DFT results

DFT-r2SCAN gives N_i in ordered inverse spinel dizinc stannate in P4122, tetragonal a nearest-neighbour N–O distance, charge state +3 of 1.27 Å, a nearest-neighbour N–O distance, charge state +2 of 1.33 Å, a nearest-neighbour N–O distance, charge state +1 of 1.23 Å, a nearest-neighbour N–O distance, charge state 0 of 1.33 Å and a nearest-neighbour N–O distance, charge state -1 of 1.46 Å.